Simulation summary

crystal; symmetry; case; method; remark; result
fcc Ag Σ3 [1-10] ATGB with (11-1)/(-1-15) planes; -; -; DFT-r2SCAN; "a lower structure may exist; may depend on the cell's size; the boundary is a wide layer"; min. Ag-Ag interatomic distance, d_min 2.72 Å
Al-substituted polar orthorhombic Hf0.5Zr0.5O2 with Al on 6.25% of cation sites and 1.56% of the O sites vacant to compensate it; -; on a (111) polar-phase template at 0% epitaxial strain, in its own energetically favored orientation, one Hf15Zr15Al2O63 quasirandom configuration; DFT (LDA); not checked against measurements; relative energy with respect to the ferroelectric Pca2_1 film 0.0 meV per formula unit
[Fe(C3H2O4)(H2O)4]⁺ in aqueous solution; -; "octahedral, sextet, ligand bound by 2 carboxyl O; ligand, in any protonation state: malonate"; ωB97M-V/SMD//B3LYP-D4 with 12 explicit outer waters; -; net IAO charge on the outer-sphere waters 0.52 e
amorphous In-Ga-Zn oxide (In:Ga:Zn = 1:2:1); -; "In atom (bonded to 6 O; 3.61 Å from the defect) at an O vacancy holding two H (charge +2; as one H on metal and a hydroxyl; the missing O was bonded to 1 Ga and 3 Zn; nearest metals Zn at 1.8 Å, Zn at 1.9 Å, Zn at 2.1 Å, Ga at 2.4 Å and In at 3.4 Å)"; LAK on r²SCAN geometries; "such values missed their lab check, which had only other elements; a learned potential made the glass"; ¹¹⁵In NQCC (C_Q) -203 MHz
MoO2Cl2 adsorbate on dimerized Si0.5Ge0.5(100), 2×1 reconstruction, every dimer atom carrying exactly one H; -; coverage 0.82 per nm², reacted: split into MoOHCl2 (with H from the surface, on Ge) and O (on Si), 1 Mo-O bond opened; RPBE-D3//r²SCAN+rVV10; "not checked against measurements; one random arrangement of the alloy; other products may be lower"; reactive chemisorption energy, gas-phase reference (negative = exothermic) -0.75 eV
LiCu2Si; Fm-3m, cubic; r2SCAN-optimized geometry; HSE06 + Boltzmann transport with a constant mean free path; the same calculation in r2SCAN missed its lab check; "n_H(295 K) from the magnitude of the mean Hall coefficient 3.83 ×10²² cm⁻³; μ_H/λ at 295 K (mean free path λ in nm) 1.79 cm2/V·s"
clean W(110) surface; -; "reaction Hf(NMe2)4 → C8H23HfN4* + H* (by C-H scission; Hf(NMe2)4 = tetrakis(dimethylamido)hafnium) at a full inhibitor layer of chlorotrimethylsilane (bound by SiMe3Cl → SiC3H9* + Cl*; 2.0 per nm²), supercell area of 1.48 nm²"; r²SCAN+rVV10; "not checked against measurements; the inhibitors move aside, over an unknown barrier"; "apparent activation energy relative to the separated reactants -0.01 eV; E_a from the adsorbed state 0.94 eV; change in transition-state energy on inhibition, inhibited minus uninhibited, most favourable site on each surface 3.61 eV"
C-substituted ZrO2 (monoclinic, P21/c) with a C cation fraction of 6.25%; -; 0 GPa, Zr30C2O64 quasirandom supercell, single configuration; DFT-PBEsol; not checked against measurements; "pseudocubic lattice parameter, shortest axis 5.160 Å; intermediate pseudocubic lattice constant 5.171 Å; largest of the three pseudocubic cell lengths 5.316 Å"
bare Ru(0001); -; "(1-ethyl-1,4-cyclohexadiene)(ethylbenzene)ruthenium adsorbed on a full inhibitor layer of butanal (bound by butanal → C4H7O* + ½ H2; 3.8 per nm²), less one molecule per cell,, 1.57 nm² cell"; optB88-vdW//r²SCAN+rVV10; not checked against measurements; energy change on adsorption of the intact molecule (negative if bound) -1.10 eV
product complex of the gas-phase reaction Hf(N(CH3)2)3Cp + SiH(NH2)3 → HfH(N(CH3)2)2Cp + Si(NH2)3(N(CH3)2); -; "singlet; second reactant: a molecular model of a hydride on nitride; surface modeled: silicon nitride"; PW6B95-D3(BJ)//ωB97X-D3(BJ); not checked against measurements; ΔH_298 with respect to the isolated reactants -38.1 kJ/mol
YIrSi; Pnma; r2SCAN structure, axes b < a < c; r²SCAN with spin–orbit coupling; -; "ballistic-limit conductance per cross-sectional area, current crossing the (001) plane 0.219 ×10¹⁵ S/m²; ballistic-limit conductance per cross-sectional area, current crossing the (100) plane 0.203 ×10¹⁵ S/m²; ballistic-limit conductance per cross-sectional area, current crossing the (010) plane 0.284 ×10¹⁵ S/m²; ballistic-limit conductance per cross-sectional area, current crossing the (110) plane 0.270 ×10¹⁵ S/m²; ballistic-limit conductance per cross-sectional area, current crossing the (101) plane 0.214 ×10¹⁵ S/m²; ballistic-limit conductance per cross-sectional area, current crossing the (011) plane 0.289 ×10¹⁵ S/m²"
gas-phase dissociation Zr(NH2)(NMe2)2⁺ → Zr(NH2)(NMe2)⁺ + NMe2; -; -; ωB97M-V//ωB97X-D3(BJ); not checked against measurements; dissociation energy at 0 K 4.26 eV
clean Mo(110) surface; -; "tricarbonyl(trimethylenemethane)ruthenium adsorbed on a full inhibitor layer of 3-hexyne (bound by hexyne → C6H9* + ½ H2; 3.3 per nm²), less one molecule per cell,, supercell area of 1.54 nm²"; r²SCAN+rVV10; -; "minimum interatomic distance between C of the adsorbed molecule and Mo of the substrate surface 2.06 Å; minimum interatomic distance between O of the adsorbed molecule and Mo of the substrate surface 1.99 Å; vertical distance of the precursor's Ru above the undisturbed layer's highest heavy atom -1.0 Å; q_Bader of the adsorbed molecule -2.14 e"
the reaction cyclo[CH(SiI)CHCHCHCH]* → cyclo[CH(Si)CHCHCHCH]* + I* on Si-terminated NiSi2(111); -; -; harmonic transition-state theory on rev-vdW-DF2; this method missed its lab check on barriers; "200 °C forward rate constant, log10(k/s⁻¹) 10.8; 300 °C forward rate constant, log10(k/s⁻¹) 11.0; 400 °C forward rate constant, log10(k/s⁻¹) 11.2; log10 of the site-normalized backward rate constant in s⁻¹ at unit coverages, 300 °C 10.9"
a-InGaZnO4 at a low density of 5.24 g/cm³; -; "O atom (bonded to 1 In, 1 Ga and 1 Zn; 3.02 Å from the defect) at an O vacancy (charge +2; the missing O was bonded to 2 In and 1 Ga; nearest metals In at 2.4 Å, Ga at 2.5 Å, In at 2.6 Å, Ga at 3.2 Å and In at 3.4 Å)"; LAK on r²SCAN geometries; "such values missed their lab check; a learned potential made the glass"; C_Q(¹⁷O) 5.02 MHz
a-InGaZnO (In:Ga:Zn = 2:2:1); -; 28 Ga atoms, quenched structure 3, no defects; DFT-r2SCAN; "not checked against measurements; a learned potential made the glass"; "site-to-site standard deviation of the initial-state gallium 1s core-level shift 0.18 eV; min. Ga 1s ΔE_B (initial state, vs. mean) -0.24 eV; highest initial-state Ga 1s binding energy minus the mean for the same atoms 0.49 eV"
gas-phase dissociation Ru(allyl)(CO) → Ru(allyl) + CO; -; -; B2GP-PLYP-D3(BJ)//ωB97X-D3(BJ); not checked against measurements; BDE(0 K) 2.31 eV
C; Fd-3m; N on C's site, charge -1; DFT-r2SCAN; -; "N–C distance to the 3 nearest C neighbors 1.44 Å; k_stretch(N–C) for the 3 nearest C atoms 18.6 eV/Å²; d(N–C) for the 4th nearest C atom 2.19 Å; spring constant along the line from nitrogen to the 4th closest carbon atom 10.7 eV/Å²"
a-SiN:H ([H] = 20 at.%, cell composition Si44N62H26); -; one Xe atom, saddle-point configuration at one model cell's migration bottleneck, inside a ring containing 6 Si, 5 N and 1 H, centre 0.79 Å from the nearest atom of the guest-free glass, minimum guest–host distance 2.36 Å (Xe–H); r²SCAN+rVV10; "the glass is a bond-switching model; bonds of the glass change"; "highest harmonic frequency of the guest (host atoms fixed) 220 1/cm; 2nd largest harmonic wavenumber of the guest species with the host immobilized 160 1/cm"
bare cubic TaN(100), distorted; -; reaction MoO2Cl2 → MoO2Cl* + Cl*, at a gas pressure of 10 Pa, in a 1.54 nm² simulation cell; transition-state theory on r²SCAN+rVV10; "this method missed its lab check on sticking probabilities; a higher saddle may lie on the way; a structure isn't fully relaxed; the ideal slab's distortion is peculiar to this cell; the product is barely a minimum; the saddle may be that of another motion"; common logarithm of the rate coefficient for the reverse process (per second) at 250 °C 12.1
Al(CH3CH(CH2)CH3)2(acetylacetonate) adsorbed on CoAl(110) with mixed Al–Co termination; -; acac: acetylacetonate; rev-vdW-DF2; -; "C–H bond length in the adsorbate 1.17 Å; longest intra-adsorbate Al-O bond length 1.86 Å; longest intra-adsorbate C-O bond length 1.47 Å"
one Sb atom on a free-standing h-BN monolayer with a four-atom vacancy (one B atom plus its three nearest neighbors removed); -; -; HSE06+rVV10 on r²SCAN+rVV10 geometries; the same calculation in r2SCAN+rVV10 missed its lab check; "−ΔE_ads at the most stable site, relative to the free atom 1.85 eV; transition-state energy relative to the isolated atom, for passage through the sheet 0.74 eV; energy of the lowest-energy site referenced to the adatom on the pristine sheet -1.67 eV; energy relative to an adatom on the pristine sheet at the transition state for passing through 0.92 eV"
gas-phase reaction SiCl3(CH2CH2CH3) + SiF(OH)(OSiH3)2 → SiCl2(CH2CH2CH3)(OSiF(OSiH3)2) + HCl; -; "second reactant: a molecular model of a silanol beside a fluoride; surface modeled: silica"; transition-state theory with Eckart tunneling on ωB97M-V//ωB97X-D3(BJ); "not checked against measurements; part of the path wasn't followed, so the barrier may be higher"; "log₁₀ reaction probability per collision (100 °C, high-pressure limit) -16.7; log₁₀ reaction probability per collision (200 °C, high-pressure limit) -15.0; log₁₀ reaction probability per collision (300 °C, high-pressure limit) -13.8; log₁₀ reaction probability per collision (400 °C, high-pressure limit) -12.9"
SH-adsorbed hydroxylated α-Al2O3 (0001) surface, 15.3 bridging OH groups/nm²; -; 0.73 intact molecules per nm²; ωB97M-V//r²SCAN+rVV10; not checked against measurements; adsorption energy, defined as E(adsorbate/surface) − E(surface) − E(free adsorbate) -0.39 eV
amorphous Ga-Zn oxide (Ga:Zn = 5:1); -; Ga atom (bonded to 5 O at 1.87 to 2.00 Å), defect-free, quenched sample 1; HSE06 on r²SCAN geometries; "such values missed their lab check; a learned potential made the glass"; C_Q (e²qQ/h) of ⁷¹Ga 11.2 MHz
cleavage of free BCl2(OSiH3)⁺ into BCl2 and SiH3O with the charge remaining on BCl2; -; -; ωB97M-V//ωB97X-D3(BJ); not checked against measurements; dissociation energy at 0 K 2.98 eV
polar orthorhombic (Pca21) ZrO2 with Al on 3.12% of the cation sites and Ta on 3.12% of the cation sites; -; stress-free, one quasi-random Zr30AlTaO64 cell; DFT-PBEsol; not checked against measurements; average high-frequency dielectric constant ε_∞ 5.49
outward diffusion of O at the Nb(110) surface; -; 1.6 O atoms/nm², from its most stable site 2.15 to 4.3 Å deep to that up to 2.15 Å deep; r²SCAN+rVV10 + harmonic transition-state theory on rescaled rev-vdW-DF2 geometries and vibrations; -; "decimal logarithm of the rate constant k in reciprocal seconds at 200 °C -4.2; decimal logarithm of the rate constant k in reciprocal seconds at 300 °C -1.2; decimal logarithm of the rate constant k in reciprocal seconds at 400 °C 0.9"
α-germanium selenide; Pnma, orthorhombic; Sb-for-Ge substitution; DD-RSH-CAM; this method missed its lab check; "(+/−) thermodynamic transition level above the valence band edge 1.07 eV; (+/−) thermodynamic transition level below the conduction band edge 0.23 eV"
gas-phase ion-pair formation e⁻ + SiH2(OMe2) → SiH2⁻ + Me2O⁺ + e⁻; -; -; PBE0-D3(BJ)//ωB97X-D3(BJ); not checked against measurements; 0 K thermochemical threshold energy 9.22 eV
Ge(111) terminated with one Cl per outermost Ge atom; -; etch step (*Ge)3GeCl + Cl(g) → (*Ge)2GeCl2 + *Ge• (Cl• breaking the Ge-Ge back bond), cell area 1.25 nm²; r²SCAN+rVV10; without the halogen atom's spin-orbit coupling; zero-point energy contribution to the adsorption energy prior to reaction 0.01 eV
amorphous In-Ga-Zn oxide (In:Ga:Zn = 1:1:2); -; "O atom (neighbours Ga at 1.82 Å (which has 3 O), Zn at 1.99 Å (4 O), Zn at 2.12 Å (4 O), In at 2.28 Å (6 O); 3.05 Å from the defect) at an O vacancy (charge +1; the missing O was bonded to 1 In and 2 Ga; nearest metals Ga at 1.8 Å, In at 2.3 Å, Ga at 3.0 Å, Zn at 3.1 Å and Ga at 3.4 Å)"; HSE06 on r²SCAN geometries; "a learned potential made the glass; it may ionize in a larger cell; this form is never the stable one in HSE06"; "s-like net spin within the atom's PAW radius 0.006 electrons; l = 1 projected spin population in the atom's PAW augmentation sphere 0.031 electrons"